Simulation summary

Formula, Case, Method, Remark, Result
HfO2/SiO2 stack on Si(110), "Si dangling bond (backed by three Si, a centre of the Pb family) near the interface, d = 0.9 Å into Si, interface 1: upper Si(110)/SiO2", HSE06, one site in one model; this method failed its lab check; includes rebonding, vertical trap level ET − EV(Si) for charge +1 → 0 1.45 eV; energy gained by relaxing the defect in charge state 0 from the geometry of charge state +1 1.13 eV; vertical trap level ET − EV(Si) for charge 0 → +1 0.08 eV; energy gained by relaxing the defect in charge state +1 from the geometry of charge state 0 0.24 eV; mass-weighted displacement ΔQ between charge states +1 and 0 8.7 amu^½ Å
Si2=N• dangling bond near the Si4O5N2/Si(001) interface, 3.7 angstroms inside the Si4O5N2 (amorphous) from interface 2, HSE06, one site in one model; one charge is only metastable; this method missed its lab check, vertical trap level ET − EV(Si) for charge 0 → -1 1.02 eV; energy gained by relaxing the defect in charge state -1 from the geometry of charge state 0 1.07 eV; mass-weighted displacement ΔQ between charge states 0 and -1 1.5 amu^½ Å